Simulation summary

According to HSE06 on r²SCAN+rVV10 geometries, a heterobilayer with GaS on top of polar CuBiP2S6 (GaS(√3×√3)/polar layer(1×1), interlayer twist 30°, polar layer strained to commensurability, its Cu side at the interface, its dipole toward the interface) (remark: not checked against measurements) has a conduction band offset of GaS relative to the polar layer of -0.090 eV and a GaS CB edge vs. vacuum below the polar layer of -3.916 eV.
According to r²SCAN+rVV10, monolayer GaS on a polar monolayer of CuGaP2Se6 (√3×√3 on 1×1 cells, rotated by 30°, the polar layer strained to fit, the polar layer's dipole towards GaS, which lies on its side with the Cu) (remark: not checked against measurements) has a conduction band offset of GaS relative to the polar layer of 0.344 eV and a GaS CB edge vs. vacuum below the polar layer of -4.068 eV.